| Crystal | Symmetry | Case | Functional | Surface energy γ [J m⁻²] |
|---|---|---|---|---|
| monoclinic PtCuAl2 | #4 | (100) surface plane, thickness t = 4.7 Å | DFT (PBEsol) | 1.26 |
| PbSb2O6-type SrSb2O6 | - | (11-20) surface plane, thickness t = 5.4 Å | DFT (PBE) | 0.91 |